Computed values

When the reaction Si-Si + HBr → Si-Br + H-Si of one molecule with one Si-Si bond in a-Si:H with C_H = 10 at.% (simulation cell: H12Si108) (at one typical 2.29 Å bond, attacked Si bonded to 1 H and 3 Si, leaving Si bonded to 4 Si at 103°, 113° and 123° to the bond) is calculated with r²SCAN on r²SCAN+rVV10 geometries (remark: the same calculation in r2SCAN+rVV10 missed its lab check on reaction energies; a learned potential made the glass; other bonds change too; some cells of the glass have a lower form; the attacked bond doesn't fully break), the E(product) − E(empty glass) − E(free molecule) is 1.15 eV.
We ran RPBE//rev-vdW-DF2 on the reaction NiCl2* → NiCl* + Cl* on Ni-terminated δ-Ni2Si(100) (axes b < a < c) precovered with 22.9 Ni per nm² (1.05 nm² cell) (remark: this method puts whole depositions too far uphill; a bond is so stretched that an adsorbate may be little more than its pieces; an adsorbed state may be short-lived; it may split as it lands) and found that its reaction energy at infinite separation of the adsorbed species is -0.30 eV.
We ran optB88-vdW//rev-vdW-DF2 on the reaction Hf(cyclo[CCHCHCHCH])Cp(NH)Cl* → HfCp(NH)Cl* + cyclo[CCHCHCHCH]* on Hf/N-terminated HfN(100) (remark: this method puts whole depositions too far uphill) and found that its reaction energy at infinite separation of the adsorbed species is 0.31 eV.
We ran r²SCAN+rVV10//rev-vdW-DF2 on CH3CH2OH(ads) → CH3CHOH(ads) + H(ads) on Ru(0001) with 0.6 nm⁻² of preadsorbed para-cymene (1.59 nm² cell, cymene: p-cymene) (remark: not checked against measurements) and found that its reaction energy at infinite separation of the adsorbed species is -0.21 eV.
We ran r²SCAN+rVV10//rev-vdW-DF2 on the reaction AlH(iPr-amd)* → Al(iPr-amd)* + H* on Al/Cu-terminated η2-CuAl(001) (axes b < c < a) (iPr-amd: N,N'-diisopropylacetamidinate) (remark: this method puts whole depositions too far uphill) and found that its reaction energy at infinite separation of the adsorbed species is 0.84 eV.
We ran r²SCAN+rVV10//rev-vdW-DF2 on the bond scission of adsorbed NH3 that gives NH2* and H* on rhodium (100) (remark: not checked against measurements) and found that its reaction energy at infinite separation of the adsorbed species is -0.27 eV.
We ran HSE06-D3(BJ)//r²SCAN+rVV10 with a CCSD(T) cluster correction on the etch step (*Si)GeF3 + HF(g) → *SiH + GeF4(g) (HF breaking the last Ge-Si back bond; once the site has reacted with 2 HF) on Si0.5Ge0.5(100)-(2×1), with one H on each dimer atom (at the Ge that starts bonded to F at 1.73, F at 1.75, F at 1.75 and Si at 2.39 Å, whose 2.39 Å bond breaks, 1.22 nm² cell) (remark: not checked against measurements; may include the relief of strain in an etched pit; one random arrangement of the alloy) and found that its overall reaction energy (isolated reactants to isolated products) is 0.11 eV, its energy of reaction from infinitely separated reactants to surface-bound products prior to desorption is -0.22 eV and its desorption energy E_des of the volatile product is 0.32 eV.
When the reaction AlI3* + NiCl2* → AlClI3* + NiCl* on Al-terminated Ni2Al3(10-11) is calculated with optB88-vdW//rev-vdW-DF2 (remark: this method puts whole depositions too far uphill; an adsorbate has partly split), the reaction energy at infinite separation of the adsorbed species is 0.28 eV.
When the reaction SiH3(g) + H* → SiH4(g) (abstraction by a radical) at a surface Ge atom on Ge(001)-(2×1):H (2.56 nm² supercell) is calculated with RPBE//r²SCAN+rVV10 (remark: not checked against measurements), the reaction energy ΔE, separated reactants → separated products is -0.93 eV, the E_rxn with the gaseous product still adsorbed, relative to the separated reactants is -0.75 eV and the energy of desorption of the gaseous product is -0.17 eV.
We ran HSE06-D3(BJ)//r²SCAN+rVV10 on the reaction O-H* + O-SiH(NMe2)2* → (O)2SiH(NMe2)* + HNMe2 (later ligand exchange; following O-H* + SiH(NMe2)3 → O-SiH(NMe2)2* + HNMe2; the grafted Si is bonded to one O of the surface) on hydroxylated monoclinic HfO2(-111), with 2.3 terminal OH and 2.3 bridging OH per nm² (cell area 1.31 nm²) (remark: not checked against measurements; other bonds change too; the by-product is still bonded) and found that its energy change to the adsorbed products, before desorption is 0.81 eV.
When the reaction NH* → H* + N* on Al/Ru-terminated RuAl(110) is calculated with optB88-vdW//rev-vdW-DF2 (remark: not checked against measurements), the reaction energy at infinite separation of the adsorbed species is -0.08 eV.
When the reaction Sr-O + H2 → Sr-H + H-O of one molecule with one Sr-O bond in amorphous SrTiO3 (at one 2.36 Å bond picked as typical, with the attacked Sr bonded to 8 O, and the leaving O to 1 Ti and 3 Sr at angles of 102°, 110° and 118° to the bond) is calculated with r²SCAN+rVV10 (remark: this method missed its lab check on reaction energies; a learned potential made the glass; other bonds change too; the search is unsure in glasses with a metal; reducing the cations instead may be far more favourable; the attacked bond doesn't fully break), the E(product) − E(empty glass) − E(free molecule) is 1.46 eV.
When the reaction AlF* → Al* + F* on Al-terminated D023-ZrAl3(110) is calculated with RPBE//rev-vdW-DF2 (remark: this method puts whole depositions too far uphill), the reaction energy at infinite separation of the adsorbed species is -0.17 eV.
When the etch step (*Si)2SiBr2 + H(g) → (*Si)SiHBr2 + *Si• (H• breaking the Si-Si back bond; once the site has reacted with 1 Br2) on (2×1)-reconstructed Si(100) carrying one Br on every dimer atom (1.18 nm² supercell) is calculated with rev-vdW-DF2//r²SCAN+rVV10 (remark: not checked against measurements; includes the strain of a crowded layer; one ligand starts as a bridge to another atom; other bonds change too), the product energy relative to the isolated reactants, at the most favourable site found is -2.29 eV.
When decomposition of adsorbed OCCH2CO to adsorbed CH2CO and adsorbed CO on the Ir(100) surface is calculated with RPBE//rev-vdW-DF2 (remark: not checked against measurements), the reaction energy at infinite separation of the adsorbed species is -1.21 eV.
We ran optB88-vdW//rev-vdW-DF2 on HCOOH* dissociation into HCO* and OH* on Mo(110) with 1.7 preadsorbed C6H6 per nm² (supercell area of 1.75 nm²) (remark: not checked against measurements) and found that its reaction energy at infinite separation of the adsorbed species is -1.40 eV.
We ran rev-vdW-DF2 on the surface reaction SiH3SiH2SiH2(a) → SiH3SiH2(a) + SiH2(a) on NiSi(010) terminated by both Ni and Si atoms (cell with b < a < c) (remark: not checked against measurements; an adsorbate has partly split) and found that its reaction energy at infinite separation of the adsorbed species is -0.69 eV.
We ran rev-vdW-DF2 on the decomposition of chemisorbed or physisorbed CH3C(CH)NCCHN to surface-bound CH2C(CH)NCCHN and H on Co/Si-terminated CoSi2(110) (remark: not checked against measurements) and found that its reaction energy at infinite separation of the adsorbed species is 0.41 eV.
When the ligand transfer F* + SnCl4 → Cl* + SnFCl3, which hands Cl to a top Al atom (originally bonded to 3 O and 3 F) on fluorine-passivated α-Al2O3(0001) with 15.3 fluorine atoms per nm² (1.37 nm² supercell) is calculated with rev-vdW-DF2//r²SCAN+rVV10 (remark: not checked against measurements; a surface atom is also pulled from its site), the energy change from the separated reactants to the products as adsorbed, desorption not included is 2.00 eV.
We ran HSE06-D3(BJ)//r²SCAN+rVV10 on the reaction N-H* + TaCl5 → N-TaCl4* + HCl (first ligand exchange) on β-Si3N4 (0001) surface with NH2 and NH densities of 6.0 and 6.0 nm⁻², respectively (1.50 nm² supercell) (remark: not checked against measurements; other bonds change too) and found that its reaction energy ΔE, separated reactants → separated products is -1.30 eV.
When the reaction Si(CH3)3(OCH(CH2N(CH3)2)(CH3))* → dmap* + Si(CH3)3* on Ni(111) (dmap: 1-dimethylamino-2-propoxide) is calculated with optB88-vdW//rev-vdW-DF2 (remark: not checked against measurements), the reaction energy at infinite separation of the adsorbed species is -0.01 eV.
We ran r²SCAN+rVV10//rev-vdW-DF2 on the dissociation of SiH2I2* into SiH2I* and I* on the Si-terminated (112) surface of tetragonal MoSi2 precovered with 5.6 I atoms/nm² (supercell area of 1.24 nm²) (remark: not checked against measurements; the surface itself rearranges; the layer rearranges into a higher form than its reference, and a lower one may exist; an adsorbed state may be short-lived; the search may have missed a lower arrangement of the layer) and found that its reaction energy at infinite separation of the adsorbed species is 0.36 eV.
When the reaction CH3CCH* → CH2CCH* + H* on Al/Cu-terminated θ-CuAl2(101) is calculated with rev-vdW-DF2 (remark: not checked against measurements), the reaction energy at infinite separation of the adsorbed species is 0.40 eV.
We ran r²SCAN+rVV10 on the reaction Si-O + HCl → Si-Cl + H-O of one molecule with one Si-O bond in amorphous Si44O66 (SiOₓ, x = 1.5) (at one Si–O bond (1.66 Å) chosen for its low-lying transition state, where the attacked Si has 2 O and 2 Si neighbors and the leaving O has 2 Si neighbors and a bond angle of 145°) (remark: this method missed its lab check on reaction energies; the glass is a bond-switching model) and found that its E(product) − E(empty glass) − E(free molecule) is -0.10 eV.